Computed values

Calculations on the reaction Ru(chd)(CO)3 → Ru(chd)(CO)2* + CO (Ru(chd)(CO)3 = tricarbonyl(1,3-cyclohexadiene)ruthenium) on a-Si3N4 with 4.3 NH2/nm² and 4.3 NH/nm² (1.16 nm² slab cell, gas phase at 10 Pa) with transition-state theory on r2SCAN+rVV10 (remark: this method missed its lab check on sticking probabilities; its edge-sharing tetrahedra may be unusually reactive; one patch of a glass that a learned potential made; the slab has a lower form) yield a k_B T² d ln k/dT for the reaction from the adsorbed state at 250 °C of 1.61 eV, a log10(A / s⁻¹) for the reaction from the adsorbed state at 250 °C of 13.2, a log10[k(250 °C)/s⁻¹] for the adsorbed precursor state reacting of -2.4, a log k_b (base 10, backward reaction, s⁻¹) at 250 °C of 6.3 and a log10 of the fraction of impinging molecules that react at 250 °C of -13.5.
Calculations on the reaction benzaldehyde → C7H5O* + H* (by C-H scission) on pristine Ru(0001) (1.01 nm² slab cell, gas phase at 10 Pa) with transition-state theory on rev-vdW-DF2//r2SCAN+rVV10 (remark: this method missed its lab check on sticking probabilities) yield a k_B T² d ln k/dT for the reaction from the adsorbed state at 250 °C of 0.37 eV, a log10[k(250 °C)/s⁻¹] for the adsorbed precursor state reacting of 9.5, a log k_b (base 10, backward reaction, s⁻¹) at 250 °C of 8.0 and a log10 of the fraction of impinging molecules that react at 250 °C of 0.0.